HISS run on silver bismuth telluride [R3̄m] finished: calculated HISS band gap = 0.45 eV, calculated HISS minimum direct gap minus fundamental gap = 1.11 eV; vs expt.: AgBiTe2 (rocksalt (B1), Fm-3m): band gap 0.3 eV
HISS run on KRh(CN)2 [Amm2] finished: calculated HISS band gap = 1.39 eV, calculated HISS minimum direct gap minus fundamental gap = 0.22 eV
HISS run on Al1 Au1 Zr1 [F4̄3m] finished: calculated HISS band gap = 1.06 eV, calculated HISS minimum direct gap minus fundamental gap = 0.00 eV
HISS run on Pt4 Sb4 Zr3 [P4̄3m] finished: calculated HISS band gap = 1.71 eV, calculated HISS minimum direct gap minus fundamental gap = 0.12 eV
HISS run on H2 K1 N2 [C2/m] finished: calculated HISS band gap = 3.68 eV, calculated HISS minimum direct gap minus fundamental gap = 0.26 eV
HISS run on H7 La1 Mg2 [P4₁2₁2] finished: calculated HISS band gap = 3.92 eV, calculated HISS minimum direct gap minus fundamental gap = 0.34 eV
HISS run on As1 Br1 Cd1 Hg1 [P2/m] finished: calculated HISS band gap = 1.97 eV, calculated HISS minimum direct gap minus fundamental gap = 0.21 eV
HISS run on K1 O6 U2 [I4/mmm] finished: calculated HISS band gap = 4.54 eV, calculated HISS minimum direct gap minus fundamental gap = 0.02 eV